## Ag5SbO4Te in P4/nmm
TM results
DOS within ~0.4 eV of EF: 0.082 states/eV per atom

## monoclinic Ba3HfZr2As6 in C2/m, using the Ba3HfZr2P6 cell parameters
HISS results
DOS within ~0.4 eV of EF: 0.098 states/eV per atom

## tetragonal HfZrTi2Cu4Si8 in I4mm
MVS results
DOS within ~0.4 eV of EF: 0.382 states/eV per atom

## monoclinic Pt6Mn5Fe in C2/m, using the Ni6Mn5Fe cell parameters
DFT (r2SCAN) results
remark: doubtful: it relaxed to a cell whose proportions differ from the given one's by over 8%
DOS within ~0.4 eV of EF: 0.569 states/eV per atom
spin polarisation of the electronic states near the Fermi level: -4.96 %
largest single-site spin moment (m_max): 3.706 μ_B

## orthorhombic Sr4Cu6AlGa in Fmm2
DFT (PBEsol) results
DOS within ~0.4 eV of EF: 0.561 states/eV per atom

## Ti3TaSe8 in P-3m1, on the lattice of Hf3TaSe8
rev-vdW-DF2 results
DOS within ~0.4 eV of EF: 0.521 states/eV per atom

## monoclinic Pd3Fe7 in C2/m, FM ordering
HSEsol results
DOS within ~0.4 eV of EF: 0.357 states/eV per atom
spin polarisation of the electronic states near the Fermi level: -45.44 %
largest single-site spin moment (m_max): 3.390 μ_B

## trigonal Ir5Co7 in P3m1
hybrid DFT (HSE06) results
remark: not the ground state
DOS within ~0.4 eV of EF: 0.446 states/eV per atom
spin polarisation of the electronic states near the Fermi level: -20.54 %
largest single-site spin moment (m_max): 2.321 μ_B

## cubic ZrB12 in Fm-3m, (001) plane strained biaxially by -1%
DFT (r2SCAN) results
DOS within ~0.4 eV of EF: 0.095 states/eV per atom
elastic strain energy: 2.653 meV/atom
avg. in-plane stress (+ = tension): -5.539 GPa

## TiRuSi in Pnma, -3% biaxial strain in the (001) plane
DFT (PBEsol) results
DOS within ~0.4 eV of EF: 0.557 states/eV per atom
elastic strain energy: 19.34 meV/atom
avg. in-plane stress (+ = tension): -7.856 GPa

## orthorhombic TaNb3W2Mo6 in Immm, at a pressure of 12 GPa
SOGGA results
DOS within ~0.4 eV of EF: 0.494 states/eV per atom

## monoclinic HfZr2TaSe8 in P2/m, +0.8% uniaxial strain parallel to [100]
r2SCAN+D3(BJ) results
DOS within ~0.4 eV of EF: 0.297 states/eV per atom
elastic strain energy: 0.559 meV/atom
σ_uniaxial (tensile > 0): 0.947 GPa

## orthorhombic Y3Ni4Si4 in Immm
DFT-LDA results
DOS within ~0.4 eV of EF: 0.618 states/eV per atom

## orthorhombic MgAgZn2Te4 in Ama2
DFT (PBEsol) results
DOS within ~0.4 eV of EF: 0.383 states/eV per atom
polycrystalline shear modulus in the Voigt-Reuss-Hill approximation: 11.67 GPa
modulus of elasticity (Hill average): 32.26 GPa
Voigt-Reuss-Hill Poisson ratio ν_VRH: 0.383
longitudinal wave velocity of the polycrystalline aggregate: 3.369 km/s
polycrystalline transverse sound velocity: 1.470 km/s

## AlB2-type MnB2, shear strain of +2.25% between the [1-100] and [0001] directions
hybrid DFT (HSE06) results
DOS within ~0.4 eV of EF: 0.070 states/eV per atom

## hexagonal Na3In3Ga2N6 in P-6
WC results
DOS within ~0.4 eV of EF: 0.476 states/eV per atom

## Mg2Sn5S5Se2 in R3m, -2.4% biaxial strain in the (10-10) plane
HISS results
DOS within ~0.4 eV of EF: 0.030 states/eV per atom

## orthorhombic BaSrAg2AsSb in Imm2
DFT (PBEsol) results
DOS within ~0.4 eV of EF: 0.152 states/eV per atom

## Ag3CuBr8 in R-3m, at 2 GPa
BLYP results
DOS within ~0.4 eV of EF: 0.937 states/eV per atom

## rhombohedral Ag8In3Sn in R3m, +3% uniaxial strain parallel to [0001]
HSE12 results
remark: doubtful
DOS within ~0.4 eV of EF: 0.296 states/eV per atom

## NiGe4 in P3121, +2% biaxial strain in the (0001) plane
DFT (PBEsol) results
DOS within ~0.4 eV of EF: 0.379 states/eV per atom
elastic strain energy: 6.672 meV/atom
avg. in-plane stress (+ = tension): 3.298 GPa

## hexagonal V3AlN2 in P6_3/mmc
DFT (r2SCAN) results
DOS within ~0.4 eV of EF: 0.837 states/eV per atom
polycrystalline shear modulus in the Voigt-Reuss-Hill approximation: 136.6 GPa
modulus of elasticity (Hill average): 340.5 GPa
elastic stiffness c11: 399.9 GPa
elastic stiffness c12: 137.2 GPa
elastic stiffness c13: 132.0 GPa

## cubic Zn9Se8 in Fm-3m
DFT (r2SCAN) results
DOS within ~0.4 eV of EF: 0.181 states/eV per atom

## monoclinic Au5Al2 in C2/c
SCAN results
DOS within ~0.4 eV of EF: 0.262 states/eV per atom

## SrCr2O5 in P21/m, on the lattice of SrV2O5
TASK results
DOS within ~0.4 eV of EF: 0.317 states/eV per atom
spin polarisation of the electronic states near the Fermi level: 40.50 %
largest single-site spin moment (m_max): 2.343 μ_B

## orthorhombic WRu6Ti5 in Cmmm
DFT (r2SCAN) results
DOS within ~0.4 eV of EF: 0.674 states/eV per atom
polycrystalline shear modulus in the Voigt-Reuss-Hill approximation: 115.8 GPa
modulus of elasticity (Hill average): 300.1 GPa
Voigt-Reuss-Hill Poisson ratio ν_VRH: 0.295
longitudinal wave velocity of the polycrystalline aggregate: 6.364 km/s
polycrystalline transverse sound velocity: 3.430 km/s

## CuAl2O4 spinel
PBEsol+D3(BJ) results
DOS within ~0.4 eV of EF: 0.481 states/eV per atom
spin polarisation of the electronic states near the Fermi level: -71.47 %
largest single-site spin moment (m_max): 0.624 μ_B

## monoclinic CaMg5InGa in C2/c
DFT (r2SCAN) results
DOS within ~0.4 eV of EF: 0.322 states/eV per atom

## trigonal HfV8Mo2W in P3m1, at a pressure of 10 GPa
SCAN results
DOS within ~0.4 eV of EF: 0.715 states/eV per atom

## orthorhombic NbIrSi in Pnma
r2SCAN+SOC results
DOS within ~0.4 eV of EF: 0.343 states/eV per atom

## orthorhombic Fe4Co3PdB4 in Amm2, shear strain of +1.8% between the [100] and [010] directions
DFT (r2SCAN) results
DOS within ~0.4 eV of EF: 0.567 states/eV per atom
spin polarisation of the electronic states near the Fermi level: -52.04 %
largest single-site spin moment (m_max): 2.464 μ_B

## tetragonal MnPd8 in I4/mmm, ferromagnetic (110) sheets with alternating magnetization
DFT (PBEsol) results
DOS within ~0.4 eV of EF: 1.305 states/eV per atom
largest single-site spin moment (m_max): 3.888 μ_B